Simulation summary

formula & case & functional & remark & result \\
\hline
O dangling bond (backed by one Si) with added F near the interface of SiO2 on Si(001) (model 2) & within non-crystalline SiO2, 3.8 Å from interface no. 2 & DFT-HSE06 & one site in one model; the passivant doesn't stay bonded at the defect; the defect moves or rebonds away from this site; its depth differs with its charge; this method missed its lab check & isotropic Si-29 hyperfine coupling of the atom with the most spin (charge state -1) -85.8 MHz \\
silicon vacancy close to the Si(111)/Si3N4 interface & Δz = 0.7 Å into Si from interface 1, bonded to 1 N, 3 Si & DFT-HSE06 & one site in one model; this method missed its lab check & isotropic Si-29 hyperfine coupling of the atom with the most spin (charge state -1) -312.9 MHz \\
interstitial H near the interface of SiO2 on Si0.5Ge0.5(001) strained to Si & 0.6 Å into the amorphous SiO2 from interface 1, bonded to 1 Si at charge +1, bonded to 1 Si at charge -1 & DFT-HSE06 & one site in one model; its rebonding leaves an atom further out short of a bond; this method missed its lab check & isotropic Si-29 hyperfine coupling of the atom with the most spin (charge state 0) -258.1 MHz \\